Cu2SiO3 (Cmc2_1) by GGA-PBEsol → minimum optical phonon frequency ω_min at the Γ point (imaginary modes negative) 32.83 cm-1, mean high-frequency relative permittivity 4.269, directionally averaged long-wavelength refractive index 2.066
Cd4Zn3S6Se (R3m), at 3 gigapascals by Stillinger-Weber (force field) → minimum optical phonon frequency ω_min at the Γ point (imaginary modes negative) 38.71 cm-1
InHgBi2P2 (Pm), in the unit cell of InHgBi2As2 by PET-OMat-S (machine-learned potential) → minimum optical phonon frequency ω_min at the Γ point (imaginary modes negative) 30.88 cm-1
Ba2OTe (P4/nmm) by GGA-PBEsol → minimum optical phonon frequency ω_min at the Γ point (imaginary modes negative) 34.90 cm-1
TiClI3 (P6_3mc) by rVV10 → minimum optical phonon frequency ω_min at the Γ point (imaginary modes negative) 10.93 cm-1
LaScIr (P4/nmm) by PET-MAD-S 1.6 (machine-learned potential) (remark: doubtful: it relaxed to a cell whose proportions differ from the given one's by over 8%) → minimum optical phonon frequency ω_min at the Γ point (imaginary modes negative) 27.89 cm-1
TiWSSe3 (P3m1) by rVV10 → minimum optical phonon frequency ω_min at the Γ point (imaginary modes negative) 22.41 cm-1
GeO2 (I4/m) by GGA-PBEsol → minimum optical phonon frequency ω_min at the Γ point (imaginary modes negative) 136.5 cm-1
Zr4CN3 (R-3m), at 9 gigapascals by GGA-PBEsol → minimum optical phonon frequency ω_min at the Γ point (imaginary modes negative) 135.5 cm-1
CrPd4 (I4/m) by GGA-PBEsol (remark: not the ground state) → minimum optical phonon frequency ω_min at the Γ point (imaginary modes negative) 126.3 cm-1
GaCl2I (P-1), at 2 gigapascals by r2SCAN+D3(BJ) → minimum optical phonon frequency ω_min at the Γ point (imaginary modes negative) 40.86 cm-1
Cr3Al (Fm-3m), in the unit cell of Co3Al by GGA-PBEsol → minimum optical phonon frequency ω_min at the Γ point (imaginary modes negative) 240.5 cm-1